Calculated properties

formula & symmetry & method & remark & formation energy from the elements [eV per atom] & measured \\
\hline
IrSi₂ & Pnnm & hybrid DFT (HSE06) & - & -0.50 & - \\
cubic GeTe & - & DFT (r2SCAN) & - & 0.00 & GeTe (R3m): formation enthalpy -7.8 kcal/mol (298 K) \\
GaNiRuSc & F4̄3m & hybrid DFT (HSE06) & - & -0.68 & - \\
Pb5SnS5Se & P3m1 & DFT (PBEsol) & - & -0.54 & - \\
RbCsTe₂ & Pmc2₁ & optB88-vdW & - & -1.07 & - \\
ZnAl₂GeN₄ & I4̄ & hybrid DFT (HSE06) & - & -0.86 & - \\
MnNb₄ & I4/m & hybrid DFT (HSE06) & - & 0.30 & - \\
Cu₂MgS₂ & R3̄m & WC & doubtful: it includes the strain energy of another functional's geometry & -0.63 & - \\
SnZnSb₂ & R3m & PET-MAD-S 1.6 (machine-learned potential) & - & -0.09 & - \\
MoW₄C₄ & I4/m & SCAN+rVV10 & - & 0.22 & - \\
SnGaIO₆ & P312 & r2SCAN+rVV10 & - & -1.10 & - \\
Sn₂Cd₃ZnSr₂Si₂ & C2 & DFT (r2SCAN) & - & -0.29 & - \\
Cd₂Si₂P₃As & C2 & DFT (LDA) & - & -0.18 & - \\
Zn₃IrSc₄ & P4/mmm & PET-OMat-S (machine-learned potential) & - & -0.57 & - \\
WSnCaO₆ & P312 & hybrid DFT (HSE06) & - & -2.24 & - \\
In3GaAl2N6 & P3m1 & r2SCAN+SOC & - & -0.59 & - \\
Be₄Se₃S & Amm2 & TM & - & -0.79 & - \\
KBaSb & F-43m & hybrid DFT (HSE06) & - & -0.90 & - \\
Hg₂CdZnS₄ & I4̄ & PBEsol+D3(BJ) & - & -0.52 & - \\
AlLiSiO₄ & I4̄ & DFT (r2SCAN) & - & -3.04 & AlLiSiO4 (eucryptite): formation enthalpy -507.1 kcal/mol (298 K) \\
NbTaTi₂N₄ & P3m1 & DFT (r2SCAN) & - & -1.23 & - \\
Sn₂Ni & I4/mcm & PET-OMat-S (machine-learned potential) & - & -0.14 & - \\
AlGaHgTe₂Se₂ & C2 & rMS-RPBEl & - & -0.45 & - \\
PbSnCd₂Ge₂P₂As₂ & P1 & DFT (r2SCAN) & - & -0.04 & - \\